Sc3Mg2Rh (Cmmm) by r2SCAN meta-GGA -> EFG Vzz (Rh) 2.04 ×10²¹ V/m², electric field gradient asymmetry η at the rhodium nucleus 0.31
C11H9F2N5OS (P-1) by r2SCAN+rVV10 -> EFG Vzz (O) -13.7 ×10²¹ V/m², electric field gradient asymmetry η at the oxygen nucleus 0.40, size of the O NMR quadrupolar coupling CQ 8.50 MHz, highest ν_NQR(O) 2.48 MHz, EFG Vzz (S) 20.2 ×10²¹ V/m², electric field gradient asymmetry η at the sulfur nucleus 0.76